Calculated properties

With r2SCAN, we obtain for complex of one oxygen vacancy and 2 fluorine atoms near the a-Al2O3/a-SiO2 interface (a-Al2O3 side of interface 1, d = 1.2 Å) (remark: one site in one model; shallow levels aren't counted; includes a wider rearrangement of the stack) a stable charge across the gap of amorphous Al2O3 of 0.00 e.